DFT results

Calculations on a neutral Ge vacancy (VGe) in A15 triniobium germanide (32-atom cell, Nb-rich) with PET-OMat-S (machine-learned potential) yield a defect formation energy of 3.02 eV.
Calculations on a neutral W-on-Mo antisite in WMoO6 [P4/nmm] (32-atom cell, from the pure elements) with r²SCAN (remark: doubtful: it includes the strain energy of another functional's geometry) yield a defect formation energy of -0.87 eV.